Computed values

Cs3F6Sc (Fm-3m, No. 225), on the lattice of Cs3TbF6 / B1WC / calculated direct gap Eg,dir 7.761 eV
Al2Ti2W (C2/m, No. 12), at 5 GPa / HSEsol / volume 15.1 Å³ per atom
AuCl4Na5 (C2/m, No. 12) / revTPSS (remark: doubtful: it includes the strain energy of another functional's geometry) / E_f -1.45 eV per atom
ordered Sc2Ni3Sn0.5Ge1.5 (Pm, No. 6), at 3 GPa / DFT (r2SCAN) / DOS near EF (about ±0.4 eV) 0.619 states/eV per atom
La2Hf2O5Se2 (I4/mmm), -0.75% biaxial strain in the (001) plane / DFT (r2SCAN) / orientationally averaged effective hole mass (harmonic average) 0.580 m_e / energy difference ΔE with respect to the unstrained lattice 1.474 meV atom⁻¹ / half-trace of the in-plane stress tensor (compression negative) -1.630 GPa
Ta4Mo3 (C2/m), +1% biaxial strain in the (001) plane, other dimensions held / DFT (r2SCAN) / DOS near EF (about ±0.2 eV) 0.709 states/eV per atom / energy difference ΔE with respect to the unstrained lattice 5.290 meV atom⁻¹ / half-trace of the in-plane stress tensor (compression negative) 5.043 GPa
Co2F8NiSr (P2/m, No. 10) / hybrid DFT (HSE06) (remark: not the ground state; doubtful) / electron effective mass m* 3.20 m_e
Bi2KNbSe6 (C2/m, No. 12) / hybrid DFT (HSE06) / calculated direct gap Eg,dir 0.647 eV
LuPY (P4/nmm, No. 129) / DFT (r2SCAN) / volume 22.4 Å³ per atom
TaCoNi2 (P4/mmm) / HSE12s / calculated electronic band gap 0.00 eV
AsPS4Te2 (P1, No. 1) / DFT (PBEsol) / volume 28.1 Å³ per atom
Cd4S3 (R-3m) / hybrid DFT (HSE06) / DOS near EF (about ±0.2 eV) 0.101 states/eV per atom
Fe3Ni5Pt2 (P4/mmm, No. 123) / DFT (PBEsol) / volume 11.7 Å³ per atom
Pb3CdSe4 (P4/mmm), -2% biaxial strain in the (100) plane / r²SCAN-L / energy difference ΔE with respect to the unstrained lattice 6.737 meV atom⁻¹ / half-trace of the in-plane stress tensor (compression negative) -2.037 GPa
TaNiSi3 (P2/m) / DFT (r2SCAN) / E_f -0.17 eV per atom
PtSbU (P63/mmc, No. 194) / DFT-LDA (remark: doubtful: this method may have relaxed the cell to another structure than the given one) / volume 19.4 Å³ per atom